When LaEuPt₂Ge₄ in Amm2, #38 is calculated with r²SCAN, the closest Pt–Ge contact distance is 2.46 angstrom, the closest Eu–Ge contact distance is 3.29 angstrom and the closest La–Ge contact distance is 3.30 angstrom.
We ran r2SCAN+rVV10 on Na$_4$P$_2$Se$_6$ in Cmce and found that its Bader volume averaged over Na sites is 10.4 Å^3, its Bader volume averaged over P sites is 14.7 Å^3 and its Bader volume averaged over Se sites is 39.3 Å^3.
We ran r²SCAN on Y$_2$RuIr intermetallic in Fm$\bar{3}$m and found that its ε$_2$^inter(3 eV) is 8.3 and its ε$_2$^inter(5 eV) is 10.
When Y$_2$Al$_2$Sn intermetallic in Cmmm is calculated with r²SCAN, the electric field gradient V$_{zz}$ at Sn is -17.3 ×10²¹ V/m² and the (V$_{xx}$ − V$_{yy}$)/V$_{zz}$ at the Sn site is 0.17.
We ran r²SCAN on Zr$_2$CoAl$_3$ intermetallic in R$\bar{3}$m and found that its net magnetic moment μ is 0.00 μB per atom.
When strontium lanthanum silver sulfide (SrLaAgS$_3$) in C2/m is calculated with r2SCAN+rVV10, the electron band mass is 0.49 m_e.
When RbMnVI6 in C2 is calculated with HSE, the theoretical smallest direct gap is 1.74 eV and the theoretical SOC-corrected band gap is 1.45 eV.
When Hf3Ti3Ge2Si in P-62m is calculated with r²SCAN, the bulk elastic modulus is 146 GPa.